cadmium telluride (space group I4/m, #87)
functional: r2SCAN+rVV10
electron density of states mass: 0.16 m_e
effective density of conduction states at 300 K: 1.6e+18 per cm³
distance to the next conduction band: 1.17 eV
hole mass: 0.51 m_e
hole density of states mass: 0.88 m_e
effective density of valence states at 300 K: 2.1e+19 per cm³
observed: CdTe (zincblende, F-43m): hole mass = 0.66 m_e